Computed values

Task: estimate the PBEsol result for Ag3 As2 Na3 (No. 166) (+3.6% axial strain along [11̄00] at fixed cross-section).
Answer: energy relative to the unstrained structure 4.972 meV/atom and uniaxial normal stress (compression negative) 1.948 GPa

Q: What does LDA give for Mg1 S1 Se1 Zn1 (No. 6) ((001) in-plane biaxial strain of -0.8%)?
A: The energy relative to the unstrained structure is 1.053 meV/atom and the avg. in-plane stress (+ = tension) is -0.925 GPa.

Task: estimate the GAM result for Cd1 Hg3 S4 (No. 160) (under uniaxial strain of -1.2% in the [112̄0] direction).
Answer: energy relative to the unstrained structure 0.675 meV/atom and uniaxial normal stress (compression negative) -0.542 GPa

Q: What does PET-MAD-S 1.6 (machine-learned potential) give for Hf2Zr2N3 (R3m) (-0.8% uniaxial strain along [0001])?
A: The energy relative to the unstrained structure is 0.838 meV/atom and the uniaxial normal stress (compression negative) is -2.426 GPa.

Task: estimate the PBEsol result for Al1 As6 Ga3 In2 (No. 21) ((001) in-plane biaxial strain of +1.5%).
Answer: energy relative to the unstrained structure 3.085 meV/atom and avg. in-plane stress (+ = tension) 1.368 GPa

Task: estimate the EAM (force field) result for Co1 Fe1 Ni2 (No. 25) (+2.25% shear, axes [001] and [100]).
Answer: energy relative to the unstrained structure 1.955 meV/atom and σ_shear 2.490 GPa

Q: What does PET-OMat-S+D3(BJ) (machine-learned potential) give for inverse perovskite Ti₃InN ((111) in-plane biaxial strain of -2.4%)?
A: The energy relative to the unstrained structure is 10.99 meV/atom and the avg. in-plane stress (+ = tension) is -5.348 GPa.

Task: estimate the PET-OMat-S (machine-learned potential) result for ZrIrCo4 (F-43m) (+1.5% uniaxial strain along [001]).
Answer: energy relative to the unstrained structure 1.761 meV/atom and uniaxial normal stress (compression negative) 2.857 GPa

Task: estimate the PBEsol result for As1 Ga5 N2 P2 (No. 44) (under uniaxial strain of +2% in the [010] direction).
Answer: energy relative to the unstrained structure 3.170 meV/atom and uniaxial normal stress (compression negative) 3.042 GPa

Q: What does PET-OMAD-S (machine-learned potential) give for Cl6 K1 Na1 Sr2 (No. 146) ((101̄0) biaxial strain, ε∥ = -2.4%, ε⊥ = 0)?
A: The energy relative to the unstrained structure is 5.297 meV/atom and the avg. in-plane stress (+ = tension) is -1.223 GPa.

Q: What does PET-OMAD-S (machine-learned potential) give for TiAu4 (I4/m) (+1.5% uniaxial strain along [100])?
A: The energy relative to the unstrained structure is 0.973 meV/atom and the uniaxial normal stress (compression negative) is 1.259 GPa.

Task: estimate the PET-OMat-S (machine-learned potential) result for CrPt5 (P4/mmm) (+1% biaxial strain in the (001) plane, other dimensions held).
Answer: energy relative to the unstrained structure 4.257 meV/atom and avg. in-plane stress (+ = tension) 4.532 GPa

Q: What does r2SCAN+rVV10 give for WMo2Te6 (C2/m) (+2.4% biaxial strain in the (001) plane)?
A: The energy relative to the unstrained structure is 6.489 meV/atom and the avg. in-plane stress (+ = tension) is 1.582 GPa.

Q: What does MACE-MPA-0 (machine-learned potential) give for Ba1 Ir1 K2 O5 (No. 71) ((001) in-plane biaxial strain of +1%)?
A: The energy relative to the unstrained structure is 1.598 meV/atom and the avg. in-plane stress (+ = tension) is 1.494 GPa.

Q: What does r2SCAN give for In4 Te3 (No. 58) ((100) in-plane biaxial strain of -3%)?
A: The energy relative to the unstrained structure is 13.13 meV/atom and the avg. in-plane stress (+ = tension) is -2.180 GPa.

Task: estimate the vdW-DF-cx result for stannite Cu2CdSnS4 (I-42m) (+0.5% uniaxial strain along [100]).
Answer: energy relative to the unstrained structure 0.541 meV/atom and uniaxial normal stress (compression negative) 0.175 GPa

Task: estimate the PBEsol result for Zr3Ir2Cu (Cmmm) (-1.5% uniaxial strain along [001]) (remark: doubtful).
Answer: energy relative to the unstrained structure 1.749 meV/atom

Task: estimate the PET-OMat-S (machine-learned potential) result for Al1 Ga1 In5 P7 (No. 160) ((0001) in-plane biaxial strain of +2.4%).
Answer: energy relative to the unstrained structure 11.57 meV/atom and avg. in-plane stress (+ = tension) 3.015 GPa

Q: What does GFN1-xTB (tight binding) give for BC8 Si (under uniaxial strain of +2.4% in the [001] direction)?
A: The energy relative to the unstrained structure is 4.434 meV/atom and the uniaxial normal stress (compression negative) is 2.893 GPa.

Q: What does PET-OMat-S (machine-learned potential) give for Pt3 V2 Zn1 (No. 123) ((110) biaxial strain, ε∥ = +1.6%, ε⊥ = 0)?
A: The energy relative to the unstrained structure is 9.849 meV/atom and the avg. in-plane stress (+ = tension) is 6.557 GPa.

Q: What does PBEsol give for Hf1 Mo2 N4 V1 (No. 156) ((0001) in-plane biaxial strain of -1%)?
A: The energy relative to the unstrained structure is 4.068 meV/atom and the avg. in-plane stress (+ = tension) is -6.546 GPa.

Q: What does SevenNet-0+D3(BJ) (machine-learned potential) give for Cd3 S6 Te2 Zn5 (No. 156) ((0001) in-plane biaxial strain of +1.6%)?
A: The energy relative to the unstrained structure is 3.568 meV/atom and the avg. in-plane stress (+ = tension) is 1.477 GPa.

Task: estimate the SevenNet-l3i5 (machine-learned potential) result for C1 Cr1 N1 Nb1 (No. 123) ((001) in-plane biaxial strain of +1.6%).
Answer: energy relative to the unstrained structure 10.37 meV/atom and avg. in-plane stress (+ = tension) 9.885 GPa

Task: estimate the PBEsol result for Ti3Pt2NiSi3 (P3m1) (-2% uniaxial strain along [11-20]).
Answer: energy relative to the unstrained structure 4.178 meV/atom and uniaxial normal stress (compression negative) -4.061 GPa

Task: estimate the PET-MAD-S 1.6 (machine-learned potential) result for Ag2 Au3 Zn1 (No. 65) (under uniaxial strain of -1.5% in the [100] direction).
Answer: energy relative to the unstrained structure 0.586 meV/atom and uniaxial normal stress (compression negative) -0.709 GPa

Task: estimate the PBEsol result for kyanite (Al₂SiO₅) (No. 2) ((100) in-plane biaxial strain of -3.6%) (remark: doubtful: two programs disagree under PBEsol).
Answer: energy relative to the unstrained structure 32.96 meV/atom

Task: estimate the PBEsol result for Al1 As3 Ga3 Sb1 (No. 160) ((0001) in-plane biaxial strain of +2.4%).
Answer: energy relative to the unstrained structure 11.52 meV/atom and avg. in-plane stress (+ = tension) 3.114 GPa

Q: What does PBEsol give for La2NiO4 (I4/mmm) (+3.6% shear strain between [100] and [001]) (remark: not the ground state; doubtful)?
A: The energy relative to the unstrained structure is 3.375 meV/atom and the σ_shear is 2.320 GPa.

Q: What does PET-OMat-S (machine-learned potential) give for Ir3 Te4 (No. 166) ((112̄0) in-plane biaxial strain of -0.8%)?
A: The energy relative to the unstrained structure is 0.705 meV/atom and the avg. in-plane stress (+ = tension) is -0.655 GPa.

Task: estimate the PET-OMAD-S (machine-learned potential) result for Sn3S (Pmm2) (+1% biaxial strain in the (001) plane).
Answer: energy relative to the unstrained structure 1.510 meV/atom and avg. in-plane stress (+ = tension) 0.935 GPa

Task: estimate the rev-vdW-DF2 result for As1 Te2 (No. 12) (under uniaxial strain of -3% in the [100] direction).
Answer: energy relative to the unstrained structure 4.290 meV/atom and uniaxial normal stress (compression negative) -1.426 GPa

Task: estimate the PET-OMat-S (machine-learned potential) result for Hf1 In2 Rh4 Si1 (No. 123) ((001) in-plane biaxial strain of -2%).
Answer: energy relative to the unstrained structure 8.548 meV/atom and avg. in-plane stress (+ = tension) -4.476 GPa